DFT results

Crystal; Space group; System; Functional; Remark; ⁹¹Zr hyperfine interaction tensor eigenvalue closest to zero [MHz]; A(⁹¹Zr) principal value (middle in magnitude) [MHz]; Zirconium-91 principal hyperfine coupling (largest in magnitude) [MHz]
m-zirconium dioxide; -; pair made of aluminum incorporated on the zirconium sublattice and nitrogen incorporated on the oxygen sublattice, charge -1, spin 1/2, on the O site with 3 Zr at a mean 2.09 Å, about C1 symmetry, nucleus: Zr with 6 O at 2.04 to 2.29 Å and 1 N at 2.20 Å, 2.2 Å from the atom with the most spin; HSE06; "this charge is never the stable one; the isotropic part is numerically unsure by about 3 MHz; the isotropic part lacks core polarization"; 13.7; 16.9; 17.9
HfZrO4; Pc; Rh on Hf's site, polar orthorhombic phase, Hf and Zr in alternate (001) planes, charge -2, spin 1/2, about C1 symmetry, nucleus: Zr with 7 O at 1.96 to 2.29 Å, 3.49 Å from the atom with the most spin; HSE06; "hardly checked against measurements for such a metal; the isotropic part is numerically unsure by about 3 MHz; the isotropic part lacks core polarization"; 0.48; 1.33; 2.07